Compound  Space group  Case  Theory  Remark  Result
gaseous Ir(OH)⁻  -  quartet, anion of: hydroxoiridium  ωB97M-V//ωB97X-D3(BJ)  a ground state's spin is unsure  doublet-state electronic energy with respect to the quartet state 0.02 eV
dissociation of InCl₃⁻ into InCl₂⁻ and Cl in the gas phase  -  -  ωB97M-V//ωB97X-D3(BJ)  not checked against measurements  ΔE of dissociation at 0 K 2.81 eV
clean (0001) surface of ruthenium  -  HfCl4 adsorbed on a full inhibitor layer of butanoic acid (bound by nPrCOOH → C4H7O2* + ½ H2; 6.3 per nm²), 1.57 nm² cell, gas at 10 Pa  transition-state theory on r2SCAN+rVV10  not checked against measurements; with estimated vibrations  log₁₀ of the equilibrium fractional surface coverage of the undissociated molecule at 250 °C, reactions excluded -10.1
gaseous WCl5(NEtMe)  -  name: pentachloro(ethylmethylamido)tungsten  r2SCAN-D4//ωB97X-D3(BJ)  not checked against measurements; the ion is at best metastable  IP_ad 8.44 eV
Al₇BN₈  Cm  substitutional Zr impurity at the B site, an ordered alloy, with the pure elements as reservoirs  rev-vdW-DF2 with HSE06 band edges  not converged with the cell's size; not checked against measurements  ΔH_f (E_F = E_VBM + E_g/2) -1.81 eV; favoured charge state with the Fermi energy at the middle of the band gap 1 e
polar orthorhombic (Pca21) HfO₂ with Ti on 6.25% of the cation sites  -  (111) film at -1% biaxial strain, one quasi-random Hf30Ti2O64 cell, uniform polarization reversal with oxygen crossing the cation planes, through Pbcm  r2SCAN+rVV10  this method missed its lab check; real films switch at far lower fields  intrinsic E_c from the steepest slope of the path (forward) 16.8 MV/cm; ideal coercive field from the steepest point of the switching energy profile, backward 16.7 MV/cm
AlN (wurtzite), Lu content 8.33% of cation sites  -  (0001) film at -3% biaxial strain, one quasi-random Al44Lu4N48 cell, single domain  LDA  not checked against measurements  piezoelectric tensor component e33 1.17 C/m2; piezoelectric tensor component e31 -0.79 C/m2; piezoelectric tensor component e15 -0.58 C/m2; effective piezoelectric stress coefficient e31,f of a clamped film -1.18 C/m2
transition state of the gas-phase silylation Ta((CH3)3CN)(N(CH3)2)3 + Si2H6 → Ta((CH3)3CN)(N(CH3)2)2(SiH3) + SiH3N(CH3)2  -  singlet path  ωB97X-D3(BJ)  -  Si···N separation in the nascent bond 1.87 angstrom; MBO of the forming Si–N bond 0.75
reaction Al(CH3CH(CH2)CH3)2(CH3CH(CH3)O)* → Al(CH3CH(CH2)CH3)2* + CH3CH(CH3)O* on Al-terminated γ-TiAl(110)  -  -  RPBE//rev-vdW-DF2  this method puts whole depositions too far uphill  energy of reaction with all species adsorbed separately 0.03 eV
gaseous Ta(NEtMe)2  -  name: bis(ethylmethylamido)tantalum  B2GP-PLYP-D3(BJ)//ωB97X-D3(BJ)  not checked against measurements; a ground state's spin is unsure  adiabatic ionisation potential (AIP) for forming the rearranged cation 5.47 eV
clean (110) surface of tungsten  -  tricarbonyl(trimethylenemethane)ruthenium adsorbed on a full inhibitor layer of ethanol (bound by EtOH → C2H5O* + ½ H2; 6.7 per nm²), 1.48 nm² cell  r2SCAN+rVV10  not checked against measurements  energy change on adsorption of the intact molecule (negative if bound) -0.41 eV
gas-phase dissociative electron attachment e⁻ + SiH(NEt2)2 → SiH(NEt2)⁻ + NEt2  -  -  B2GP-PLYP-D3(BJ)//ωB97X-D3(BJ)  not checked against measurements  thermochemical threshold E_th(0 K) 2.19 eV